At the r²SCAN level, an In atom (bonded to 5 O and 1 H; to 5 O without the defect; 2.40 Å from the defect) at an O vacancy holding one H (charge +1; as H on metal; the missing O was bonded to 4 In; nearest metals In at 2.1 Å, In at 2.2 Å, In at 2.2 Å, In at 2.4 Å and In at 3.8 Å) in amorphous In-Zn oxide (In:Zn = 5:1) (remark: such values missed their lab check, which had only other elements; a learned potential made the glass; includes a lasting rearrangement of the glass) shows a ¹¹⁵In C_Q of 368 MHz and an asymmetry η$_{Q}$ of the quadrupole coupling tensor of 0.87.

At the LAK on r²SCAN geometries level, an In atom (bonded to 6 O; 2.96 Å from the defect) at an O vacancy holding two H (charge 0; as two H on metals; the missing O was bonded to 1 In and 2 Ga; nearest metals Ga at 1.9 Å, Ga at 2.0 Å, In at 2.5 Å, In at 3.1 Å and In at 3.3 Å) in amorphous indium-gallium oxide (2:1 In:Ga) (remark: such values missed their lab check, which had only other elements; a learned potential made the glass) shows a ¹¹⁵In C_Q of 186 MHz.